the (100) In1 N1 O1 Zn1 surface (space group Pca2_1) (5.9 Å thick) was studied in r2SCAN+D3(BJ)-ATM, where its electron affinity χ equals 4.28 eV.